DFT results

Q: What does r2SCAN meta-GGA give for K3GaS3 (P21/c)?
A: The ε_∞ (r2SCAN) is 3.40.

Task: estimate the HSE06 hybrid DFT result for monoclinic TaRbO3.
Answer: calculated bandgap energy 5.16 eV

Q: What does the study of adsorption in HSE06+D4 (starting from r2SCAN's structures) give for a (012)-oriented Cr8O21 surface (P-1)?
A: The ΔE_H* (HSE06+D4) is -1.22 eV.

Q: What does r2SCAN meta-GGA give for a (100)-oriented InMg5Sc2 surface (Amm2)?
A: The surface energy per unit area is 0.91 J m⁻².